Calculated properties

Calculations on the complex formed by the Cl interstitial and C on a lattice site in diamond cubic silicon (q = +1, point group C1) with RPBE at r2SCAN's lattice yield a bond length C-Si (the shortest at the defect, 64-site cell, one k-point) of 1.945 Å and a mean distance from Cl to 2 Si neighbours (for the defect's Cl, 64-site cell, one k-point) of 2.169 Å.
Calculations on the complex formed by Ga at the Si position and C at the O position in alpha-quartz silica (q = -1, point group C1) with DFT (r2SCAN) yield a bond length C-Si (at the defect) of 1.778 Å and a net spin moment of 2 μB.